Cu8Sn (I4/mmm); r²SCAN; Cu 3d partial density of states at the Fermi level per eV per Cu atom: 0.094; Sn 5s partial density of states at the Fermi level per eV per Sn atom: 0.089; Sn 5p partial density of states at the Fermi level per eV per Sn atom: 0.47